DFT results

Task: estimate the HSE06 result for the aluminum zirconium oxide Al2ZrO5 [#55].
Answer: theoretical smallest direct band-gap energy Eg,dir 4.72 eV

Task: estimate the PBEsol result for CoPdAu6 [Fm-3m].
Answer: rigidity modulus 26 GPa and E-modulus 75 GPa